First-principles data

HSE06 on r2SCAN geometries predicts that a Si vacancy in the core of the 90° partial dislocation of Shockley type in silicon (Si) (space group Fd-3m) (Burgers vector 1/6⟨112⟩, line along ⟨110⟩, glide plane (111), core structure: glide set, with the single-period reconstruction, one defect per 15.4 Å of line) (remark: the same calculation in r2SCAN missed its lab check) has a segregation energy to the dislocation for charge state 0, sign chosen so that positive means attraction of 2.73 eV.